Computed values

Task: estimate the HISS result for a defect pair of a Zr dopant on a Hf site and a La dopant on a Hf site in m-HfO2 (net spin 3 μB at charge +2 and 2 μB at charge +1) (remark: such values missed their lab check).
Answer: vertical emission energy if radiative (electron capture at charge +2) 4.34 eV

Q: What does DD-r2SCAN give for a P interstitial in zinc blende GaP (F-43m) (net spin 0 μB at charge +1 and 1 μB at charge 0, in a metastable form at charge +1) (remark: such values missed their lab check)?
A: The vertical emission energy if radiative (electron capture at charge +1) is 1.69 eV, the vertical photoionization energy (electron release from charge 0) is 2.18 eV, the vertical emission energy if radiative (hole capture at charge 0) is 0.17 eV and the vertical photoionization energy (hole release from charge +1) is 0.67 eV.

Task: estimate the DD-r2SCAN result for a C dopant on an Al site in α-Al2O3 (R-3c) (net spin 1 μB at charge 0 and 0 μB at charge -1) (remark: it has rearranged away from the named sites; such values missed their lab check).
Answer: vertical emission energy if radiative (electron capture at charge 0) 1.08 eV, vertical photoionization energy (electron release from charge -1) 6.86 eV, vertical emission energy if radiative (hole capture at charge -1) 3.29 eV and vertical photoionization energy (hole release from charge 0) 9.07 eV

Q: What does r2SCAN meta-GGA give for a defect pair of a substitutional Te impurity and a substitutional Bi impurity in c-Si (net spin 1 μB at charge +2 and 0 μB at charge +1) (remark: one charge is never the lowest (negative U); it has rearranged away from the named sites; the pair isn't bound at some charges; one charge would lose its carrier to a band; such energies were too low in their lab check)?
A: The vertical emission energy if radiative (electron capture at charge +2) is 0.50 eV and the vertical photoionization energy (hole release from charge +2) is 0.27 eV.

Task: estimate the r2SCAN meta-GGA result for Co on Ti's site in rutile TiO2 (P42/mnm) (net spin 4 μB at charge -1 and 3 μB at charge -2) (remark: the spin is unsure; a lower electronic state was found; depends on the cell's size; such energies were too low in their lab check).
Answer: vertical emission energy if radiative (electron capture at charge -1) 0.76 eV and vertical photoionization energy (electron release from charge -2) 1.94 eV

Q: What does HSE06 hybrid DFT give for an Ir dopant on a Ga site in zinc blende GaAs (F-43m) (net spin 0 μB at charge +2 and 1 μB at charge +1) (remark: such energies were too low in their lab check)?
A: The vertical emission energy if radiative (electron capture at charge +2) is 1.08 eV and the vertical photoionization energy (hole release from charge +2) is 0.27 eV.

Task: estimate the HISS result for a substitutional N impurity in C (Fd-3m) (net spin 0 μB at charge +1 and 1 μB at charge 0) (remark: such values missed their lab check).
Answer: vertical emission energy if radiative (electron capture at charge +1) 0.53 eV, vertical photoionization energy (electron release from charge 0) 3.78 eV, vertical emission energy if radiative (hole capture at charge 0) 2.24 eV and vertical photoionization energy (hole release from charge +1) 5.49 eV

Task: estimate the HSE06 hybrid DFT result for a Cr dopant on a Si site in zinc blende SiC (net spin 1 μB at charge +1 and 2 μB at charge 0) (remark: such energies were too low in their lab check).
Answer: vertical emission energy if radiative (electron capture at charge +1) 1.75 eV and vertical photoionization energy (hole release from charge +1) 0.48 eV